Ni(001)/rock salt-structured LiCl(001) interface
functional: r2SCAN+rVV10 with HSE06 band edges
electron Schottky barrier: 3.48 eV

Ag(110)/Sc2Si2O7(010)
functional: r2SCAN+rVV10
d_min (film–substrate): 2.34 Å
dipole potential step across the interface: 0.818 eV